{"compound": "zinc blende Al0.67Sc0.33N with Ca on 8.33% of the cation sites and Si on 8.33% of the cation sites", "system": "stress-free, one quasi-random Al24Sc16Si4Ca4N48 cell", "method": "r2SCAN+rVV10", "cell volume per cation [Å3]": 24.02}
{"compound": "elemental tantalum (Ta)", "space_group": "Im-3m, No. 229", "system": "S–vacancy complex, equilibrated vacancies, P_S2 = 1 bar, provided no compound phase forms", "method": "r2SCAN+rVV10 on rescaled r2SCAN geometries", "remark": "not checked against measurements; beyond the dilute limit, so only a formal value", "log10 of the sulfur solubility (atoms per host atom) at 100 °C": 5.3, "log10 of the sulfur solubility (atoms per host atom) at 400 °C": 1.3, "log10 of the sulfur solubility (atoms per host atom) at 800 °C": -0.5}
{"compound": "gas-phase dissociation Cu(nacnac)(C2H4) → Cu(nacnac) + C2H4", "system": "nacnac: N,N'-dimethyl-2,4-pentanediiminato", "method": "PBE0-D3(BJ)//ωB97X-D3(BJ)", "remark": "not checked against measurements", "BDE at 0 K [eV]": 1.42}
{"compound": "unpassivated (110) face of rutile-structured SnO2", "system": "ordered monolayer of the amine C18H39N (R-NH2 → RNH2*, R = octadecyl), coverage 2.33 molecules nm⁻², 1 per surface cell", "method": "BEEF-vdW on rev-vdW-DF2 geometries", "remark": "this kind of calculation missed its lab check; sensitive to the slab's thickness; such changes were mostly too negative", "work function shift relative to the uncoated surface, from the vacuum potential step in the absence of band bending [eV]": -2.16}
{"compound": "amorphous oxide with a metal composition of In:Ga:Zn = 2:3:1", "system": "O atom (bonded to 2 Ga; 1.59 Å from the defect) at interstitial H (charge +1; as a hydroxyl; nearest metals Ga at 2.5 Å, In at 2.6 Å, Zn at 2.7 Å, In at 2.8 Å and Ga at 2.8 Å)", "method": "r²SCAN", "remark": "not checked against measurements; a learned potential made the glass; without the cell's charged background, about 0.2 eV higher per unit of positive charge; with the core hole its sign may differ", "initial-state O 1s binding energy relative to the average for oxygen in the defect-free film [eV]": -0.28, "initial-state ΔBE(O 1s) vs. the same atom without the defect [eV]": 0.18}
{"compound": "bare rutile TiO2(110)", "system": "ordered monolayer of the amine C10H6F17N (R-NH2 → RNH2*, R = 1H,1H,2H,2H-perfluorodecyl), 2.61 molecules per nm², 1 per cell", "method": "optB88-vdW on rev-vdW-DF2 geometries", "remark": "this kind of calculation missed its lab check; sensitive to the slab's thickness; such changes were mostly too negative", "work function shift relative to the uncoated surface, from the vacuum potential step in the absence of band bending [eV]": -0.65}
{"compound": "clean β-Si3N4(0001) surface", "system": "band of the C-H stretch of CH3 bonded to N (the lower in wavenumber of 2 such; one mode per cell) at the reacting site after the step SiMe3(NMe2) → SiMe3* + NMe2*, in-plane cell area of 1.5 nm²", "method": "rev-vdW-DF2", "remark": "such values missed their lab check in r2SCAN+rVV10; the product may have lower forms", "vibrational frequency in the harmonic approximation [cm-1]": 2868}
{"compound": "4H-carborundum", "space_group": "P63mc, No. 186", "system": "Ti–Cl complex (Ti_Si–Cl_C), 4H polytype, charge +2, spin 1/2, on the quasi-cubic site of C and the quasi-cubic site of Si, about Cs symmetry, nucleus: Ti with 4 C at 1.96 to 2.34 Å, 1 Cl at 2.42 Å and 1 Si at 2.62 Å, part of the defect and with the most spin", "method": "PBEsol on HSE06 geometries", "remark": "not checked against measurements", "quadrupole coupling constant eQV_zz/h for titanium-47 [MHz]": 56.7}
{"compound": "o-hafnium(IV) oxide", "space_group": "Pca21, No. 29", "system": "C–C complex (C_O–C_O), charge +1, spin 1/2, on the O site with 4 Hf at a mean 2.18 Å and the O site with 4 Hf at a mean 2.18 Å, about C1 symmetry, nucleus: C with 1 C at 1.31 Å and 4 Hf at 2.26 to 2.86 Å, part of the defect, 1.31 Å from the atom with the most spin", "method": "PBEsol on HSE06 geometries", "remark": "the electron may be partly the host's own", "isotropic ¹³C hyperfine coupling constant [MHz]": -5.02, "¹³C anisotropic hyperfine parameter b (A∥ = a + 2b) [MHz]": 19.8, "∫(ρ↑ − ρ↓) dV over the atom's Voronoi cell [electrons]": 0.226}
{"compound": "pentatitanium trisilicide (Ti5Si3)", "space_group": "P63/mcm, No. 193", "system": "carbon trapped by the silicon vacancy, C in 6-fold Ti coordination", "method": "r²SCAN", "C LVM energy (lowest of 3 modes, fixed host) [meV]": 60, "C LVM energy (middle of 3 modes, fixed host) [meV]": 64, "vibrational quantum hν of C in a rigid host (stiffest of three modes) [meV]": 67}
{"compound": "amorphous gallium zinc oxide with an atomic Ga:Zn ratio of 2:1", "system": "O atom (of a hydroxyl; neighbours Ga at 1.84 Å (which has 4 O), Ga at 1.92 Å (5 O); H at 0.993 Å; 0.99 Å from the defect) at interstitial H (charge +1; as a hydroxyl; nearest metals Ga at 2.3 Å, Ga at 2.4 Å, Ga at 2.6 Å, Ga at 3.3 Å and Ga at 3.3 Å)", "method": "r²SCAN", "remark": "not checked against measurements; a learned potential made the glass; without the cell's charged background, about 0.2 eV higher per unit of positive charge; with the core hole its sign may differ", "initial-state O 1s binding energy relative to the average for oxygen in the defect-free film [eV]": 0.52, "initial-state ΔBE(O 1s) vs. the same atom without the defect [eV]": 0.57}
{"compound": "the aqueous cleavage of the Si-N bond of Si(OH)3-NH2 (a cluster model of silicon nitride) by H3PO4", "system": "no further explicit waters, etchant at 1 mol/L, associative path", "method": "PBE0-D3(BJ)/SMD//B3LYP-D4", "remark": "this method missed its lab check; ωB97M-V's Si-N barriers are far below those from measured etch rates", "ΔG‡ at 25 °C (maximum rise in G from the reactants or any prior minimum) [kJ mol⁻¹]": 24.3, "log10(k_Eyring/s⁻¹) per bond at 25 °C with 1 mol/L etchant": 8.5}
{"compound": "elementary step Mo(NH2)I2* + H* → Mo(NH2)I* + HI* on β-Mo2N(001) with mixed Mo/N termination", "method": "harmonic transition-state theory on RPBE//rev-vdW-DF2", "remark": "the program warned about an electronic state; no saddle, and the path may rise further", "log10(k_f/s⁻¹) at 200 °C, per site at unit coverages": -5.3, "log10(k_f/s⁻¹) at 300 °C, per site at unit coverages": -2.0, "log10(k_f/s⁻¹) at 400 °C, per site at unit coverages": 0.3, "log10 of the reverse rate constant in s⁻¹ at 300 °C, per site at unit coverages": 11.3}
{"compound": "an intermediate of the gas-phase ligand exchange Ru(CH2CHCH2)2(cod) + Al(CH3)3 → Ru(CH2CHCH2)(CH3)(cod) + Al(CH2CHCH2)(CH3)2", "system": "singlet, with both the old and the new bonds; cod: 1,5-cyclooctadiene", "method": "r2SCAN-D4//ωB97X-D3(BJ)", "remark": "not checked against measurements", "298 K enthalpy referenced to the isolated reactants [kJ mol⁻¹]": 57.1}
{"compound": "loss of Br from adsorbed Al(N(CH3)2)Br to the Al-terminated (110) surface of D023 ZrAl3, leaving Al(N(CH3)2)*", "method": "harmonic transition-state theory on rev-vdW-DF2", "remark": "this method missed its lab check on barriers", "log10 k_f(200 °C) in s⁻¹": 7.2, "log10 k_f(300 °C) in s⁻¹": 8.1, "log10 k_f(400 °C) in s⁻¹": 8.8, "log10 of the reverse rate constant in s⁻¹ at 300 °C, per site at unit coverages": 11.4}
{"compound": "amorphous indium zinc oxide with an atomic In:Zn ratio of 2:1", "system": "O atom (bonded to 3 In and 1 Zn; 3.65 Å from the defect) (the higher in shift of 2 such) at interstitial H (charge -1; as a hydroxyl; nearest metals Zn at 2.5 Å, In at 2.5 Å, Zn at 2.5 Å, In at 2.9 Å and Zn at 3.1 Å)", "method": "r²SCAN", "remark": "not checked against measurements; a learned potential made the glass; it may ionize in a larger cell; metals trap two of the electrons, and in HSE06 such forms are almost never as stable as charge +1; without the cell's charged background, about 0.2 eV higher per unit of positive charge; with the core hole its sign may differ", "initial-state O 1s binding energy relative to the average for oxygen in the defect-free film [eV]": 0.15, "initial-state ΔBE(O 1s) vs. the same atom without the defect [eV]": 0.55}